Simulation summary

Task: estimate the r²SCAN+rVV10 result for monoclinic BaNaP7 (P21/m).
Answer: ρ 2.74 g/cc, energy relative to competing phases 19 meV/atom and energy of cohesion 3.65 eV/atom

Task: estimate the r2SCAN meta-GGA result for HfTe3O8 (Ia-3).
Answer: ρ 6.25 g/cc, energy relative to competing phases -29 meV/atom and energy of cohesion 4.76 eV/atom

Task: estimate the r2SCAN meta-GGA result for rhombohedral Ge3Ir2Te3 (R-3).
Answer: ρ 8.95 g/cc, energy relative to competing phases -44 meV/atom and energy of cohesion 4.49 eV/atom

Q: What does r2SCAN meta-GGA give for tetragonal AcGaSi (I41md)?
A: The ρ is 7.29 g/cc, the energy of cohesion is 4.39 eV/atom and the total DOS at the Fermi energy is 0.275 per eV per atom.

When CuLa3S7Sn (P63) is measured, the density is 4.922 g/cm³ (hexagonal, calculated from X-ray cell).
Q: What does r2SCAN meta-GGA give for hexagonal CuLa3S7Sn (P63)?
A: The ρ is 4.82 g/cc, the energy relative to competing phases is -38 meV/atom and the energy of cohesion is 5.09 eV/atom.

Q: What does r²SCAN+rVV10 give for rhombohedral Cl3Rb5Te (R3m)?
A: The ρ is 3.28 g/cc, the energy relative to competing phases is 72 meV/atom and the energy of cohesion is 3.03 eV/atom.

Q: What does vdW-DF3-opt2 give for MgGa2Te4 (R-3m)?
A: The ρ is 5.16 g/cc, the energy relative to competing phases is 24 meV/atom and the total DOS at the Fermi energy is 0.04 per eV per atom.

Task: estimate the r²SCAN+rVV10 result for SrGaSiH (P3m1).
Answer: ρ 4.19 g/cc, energy relative to competing phases -21 meV/atom and energy of cohesion 3.56 eV/atom

In experiments on BaTiO3 (P4mm), the density is 6.02 g/cm³ (300 K).
Q: What does r²SCAN+rVV10 give for BaTiO3 (Pbcm) (no spin)?
A: The ρ is 4.96 g/cc and the energy of cohesion is 6.49 eV/atom.

Task: estimate the r2SCAN meta-GGA result for cubic GaMgPd2 (Fm-3m).
Answer: ρ 8.56 g/cc, energy relative to competing phases -23 meV/atom, energy of cohesion 3.90 eV/atom and total DOS at the Fermi energy 0.37 per eV per atom

Task: estimate the r2SCAN meta-GGA result for SrAgSF (P4/nmm).
Answer: ρ 5.43 g/cc, energy relative to competing phases -17 meV/atom and energy of cohesion 4.38 eV/atom

Q: What does r2SCAN meta-GGA give for orthorhombic In2NdNi (Cmcm)?
A: The ρ is 8.27 g/cc, the energy relative to competing phases is -1 meV/atom and the total DOS at the Fermi energy is 0.55 per eV per atom.

In the lab, Re5Si3 (phase not stated) shows a density of 15.44 g/cm³ (X-ray).
Task: estimate the r2SCAN meta-GGA result for tetragonal Re5Si3 (I4/mcm).
Answer: ρ 15.59 g/cc, energy relative to competing phases 168 meV/atom, energy of cohesion 6.57 eV/atom and total DOS at the Fermi energy 0.62 per eV per atom

Task: estimate the r2SCAN meta-GGA result for monoclinic sodium orthonitrate (P21).
Answer: ρ 2.78 g/cc, energy relative to competing phases 30 meV/atom and energy of cohesion 3.54 eV/atom

Q: What does r²SCAN+rVV10 give for K3TlI4 (Pm-3m)?
A: The ρ is 4.03 g/cc, the energy relative to competing phases is 4 meV/atom and the energy of cohesion is 2.81 eV/atom.

Task: estimate the r2SCAN meta-GGA result for orthorhombic La4NNi (Cmcm).
Answer: ρ 6.60 g/cc, energy of cohesion 4.77 eV/atom and total DOS at the Fermi energy 0.705 per eV per atom

Q: What does r2SCAN meta-GGA give for orthorhombic CaDySi2 (Pmmn)?
A: The ρ is 4.78 g/cc, the energy relative to competing phases is 6 meV/atom and the total DOS at the Fermi energy is 0.37 per eV per atom.

Experiment gives NbSe2 (hexagonal, high-temperature form) a density of 6.46 g/cm³.
Q: What does optB86b-vdW give for 3R-niobium diselenide?
A: The ρ is 6.36 g/cc, the energy relative to competing phases is -30 meV/atom and the total DOS at the Fermi energy is 0.95 per eV per atom.

Q: What does r²SCAN+rVV10 give for rhombohedral cesium niobate (R-3)?
A: The ρ is 5.21 g/cc, the energy relative to competing phases is 32 meV/atom and the energy of cohesion is 5.96 eV/atom.

Q: What does r2SCAN meta-GGA give for tetragonal LaOsSi (P4/nmm)?
A: The ρ is 9.11 g/cc, the energy relative to competing phases is -46 meV/atom, the energy of cohesion is 6.25 eV/atom and the total DOS at the Fermi energy is 0.72 per eV per atom.

As measured, MgSiO3 (enstatite, Pbca) has a density of 3.194 g/cm³ (X-ray density).
Task: estimate the r2SCAN meta-GGA result for triclinic magnesium metasilicate (P-1).
Answer: ρ 3.10 g/cc and energy of cohesion 6.01 eV/atom

Task: estimate the r2SCAN meta-GGA result for tetragonal Ru2Si2Tb (I4/mmm).
Answer: ρ 8.36 g/cc, energy relative to competing phases -176 meV/atom and total DOS at the Fermi energy 0.42 per eV per atom

In experiments on ZnF2 (P42/mnm), the cohesive energy is 244.8 kcal/mol (experimental atomization energy per formula unit). In experiments on ZnF2 (tetragonal, P42/mnm), the density is 4.84 g/cm³.
Q: What does r2SCAN meta-GGA give for cubic zinc fluoride (Fm-3m)?
A: The ρ is 5.54 g/cc, the energy relative to competing phases is 128 meV/atom and the energy of cohesion is 3.54 eV/atom.

Task: estimate the DFT (PBE) result for Pt2CuGa (Fm-3m).
Answer: ρ 15.12 g/cc, energy relative to competing phases 56 meV/atom, energy of cohesion 4.72 eV/atom and total DOS at the Fermi energy 0.49 per eV per atom

Q: What does r2SCAN meta-GGA give for ScFe2Si2 (I4/mmm)?
A: The ρ is 4.92 g/cc, the energy relative to competing phases is 30 meV/atom, the energy of cohesion is 5.08 eV/atom and the total DOS at the Fermi energy is 0.35 per eV per atom.

Q: What does vdW-DF3-opt2 give for rhombohedral I2La2Te (R-3m)?
A: The ρ is 5.79 g/cc, the energy relative to competing phases is 3 meV/atom and the total DOS at the Fermi energy is 0.55 per eV per atom.

Task: estimate the r2SCAN meta-GGA result for orthorhombic Er2Fe2Tl (Cmmm).
Answer: ρ 10.36 g/cc and total DOS at the Fermi energy 0.578 per eV per atom

Task: estimate the r2SCAN meta-GGA result for orthorhombic NiSi3Tb (Cmmm).
Answer: ρ 6.16 g/cc, energy relative to competing phases -11 meV/atom and total DOS at the Fermi energy 0.24 per eV per atom

Task: estimate the r2SCAN meta-GGA result for rhombohedral AuF6Na (R-3).
Answer: ρ 4.86 g/cc, energy relative to competing phases -182 meV/atom and energy of cohesion 2.85 eV/atom

Q: What does DFT (PBE) give for cubic BaCsPt4 (F-43m)?
A: The ρ is 13.28 g/cc, the energy relative to competing phases is 77 meV/atom, the energy of cohesion is 4.51 eV/atom and the total DOS at the Fermi energy is 0.34 per eV per atom.

Q: What does rev-vdW-DF2 give for tetragonal thorium nitride iodide (P4/nmm)?
A: The ρ is 7.96 g/cc and the energy relative to competing phases is -338 meV/atom.

Q: What does r2SCAN meta-GGA give for Ba2Pb2ZnF10 (I4/mmm)?
A: The ρ is 6.55 g/cc, the energy relative to competing phases is 4 meV/atom and the energy of cohesion is 4.55 eV/atom.